Simulation summary

| Compound | Space group | Case | Theory | Remark | Voronoi spin population of the atom [electrons] |
|---|---|---|---|---|---|
| 4H-silicon carbide | P63mc | O at an interstitial site adjacent to a P dopant on a C site, 4H polytype, charge 0, spin 1/2, on the quasi-cubic site of C, about C1 symmetry, nucleus: C with 4 Si at 1.87 to 1.89 Å, 4.44 Å from the atom with the most spin | r²SCAN on HSE06 geometries | this charge is never the stable one; probably depends on the cell's size; sensitive to the k-mesh | 0.013 |
| baddeleyite (zirconia) | - | O vacancy adjacent to a Mg dopant on a Zr site, charge -1, spin 1/2, on the O site with 3 Zr at a mean 2.09 Å, about C1 symmetry, nucleus: Zr with 6 O at 2.04 to 2.26 Å, with the most spin | PBEsol on HSE06 geometries | - | 0.337 |
| silicon (Si) | - | substitutional Te dopant adjacent to a substitutional Au dopant, charge 0, spin 1/2, about Cs symmetry, nucleus: Si with 3 Si at 2.32 Å and 1 Au at 2.35 Å, 2.35 Å from the atom with the most spin | PBEsol on HSE06 geometries | - | 0.019 |
| alpha-Al2O3 | R-3c | La on Al's site next to interstitial O, charge +1, spin 1/2, about C1 symmetry, nucleus: La with 11 O at 2.12 to 3.04 Å, part of the defect, 2.56 Å from the atom with the most spin | PBEsol on HSE06 geometries | - | 0.000 |
| monoclinic hafnium oxide | - | Br dopant on an O site, charge 0, spin 1/2, on the O site with 3 Hf at a mean 2.08 Å, about C1 symmetry, nucleus: Hf with 6 O at 2.08 to 2.24 Å and 1 Br at 2.49 Å, with the most spin | r²SCAN on HSE06 geometries | - | 0.330 |
| β-silicon nitride | - | Mg dopant on a Si site adjacent to a C dopant on a Si site, charge -1, spin 1/2, about C1 symmetry, nucleus: Si with 4 N at 1.70 to 1.75 Å, 1.7 Å from the atom with the most spin | r²SCAN on HSE06 geometries | - | 0.007 |
| HfZrO4 | Pc | Mg on Hf's site next to Ta on Hf's site, polar orthorhombic phase, Hf and Zr in alternate (001) planes, charge 0, spin 1/2, about C1 symmetry, nucleus: Ta with 7 O at 1.87 to 2.26 Å, part of the defect, 3.76 Å from the atom with the most spin | PBEsol on HSE06 geometries | - | 0.000 |
| cubic diamond (carbon) | - | Si-vacancy complex, charge -1, spin 1/2, about C2h symmetry, nucleus: Si with 6 C at 1.95 to 1.98 Å, part of the defect, 1.98 Å from the atom with the most spin | DD-PBE0 on HSE06 geometries | - | 0.021 |
| rutile tin dioxide | P42/mnm | O vacancy adjacent to a Ga dopant on a Sn site, charge +2, spin 1/2, about Cs symmetry, nucleus: Sn with 6 O at 2.02 to 2.20 Å, 2.2 Å from the atom with the most spin | PBEsol on HSE06 geometries | - | -0.006 |
| diamond-cubic Ge | Fd-3m | interstitial Ti, at the measured lattice, charge +1, spin 3/2, about Td symmetry, nucleus: Ge with 4 Ge at 2.44 to 2.52 Å and 1 Ti at 2.88 Å, 2.88 Å from the atom with the most spin, mean of 6 alike | r²SCAN on HSE06 geometries | - | 0.104 |
| hexagonal lanthanum oxide | P-3m1 | O vacancy adjacent to a Si dopant on a La site, charge +2, spin 1/2, on the O site with 6 La at a mean 2.73 Å, about Cs symmetry, nucleus: Si with 4 O at 1.65 to 1.68 Å, part of the defect, 6.0 Å from the atom with the most spin | DD-PBE0 on HSE06 geometries | - | 0.001 |
| rutile GeO2 | P42/mnm | Ru on Ge's site, charge +1, spin 3/2, about D2h symmetry, nucleus: Ge with 6 O at 1.87 to 1.95 Å, 3.48 Å from the atom with the most spin, mean of 4 alike | DD-PBE0 on HSE06 geometries | - | 0.002 |